DFT results

Sb2S3 (R-3m), 2D sheet, 2 layers by PBE+D3(BJ) => VBM depth below vacuum 5.62 eV